Formula & Symmetry & System & Theory & Computed smallest direct gap [eV] \\
\hline
GeN$_4$SiSn & P2$_1$/m, monoclinic & -2% biaxial strain parallel to (001) & HSE06@PBE & 3.361 \\